Calculated properties

According to optB88-vdW//rev-vdW-DF2, the reaction Rh(CH2CHCH2)(CO)2(g) + 17/4 O2(g) → Rh(s) + 3 CO2(g) + 2 CO(g) + 5/2 H2O(g) (remark: this method missed its lab check, putting depositions too far uphill) has a reaction energy without zero-point or thermal corrections of -16.84 eV, a Δ_rG at 200 °C, p_i = 1 bar for every gas of -18.09 eV, a Δ_rG at 300 °C, p_i = 1 bar for every gas of -18.36 eV and a Δ_rG at 400 °C, p_i = 1 bar for every gas of -18.63 eV.

According to rev-vdW-DF2, the Ru(PF₂) adsorbate on Ru(0001) has a shortest bond from adsorbate Ru to surface Ru of 2.38 angstrom, a nearest-neighbour P_ads–Ru_surf distance of 2.27 angstrom, an adsorbate Ru–P bond length of 2.28 angstrom and a longest F–P bond in the adsorbed species of 1.63 angstrom.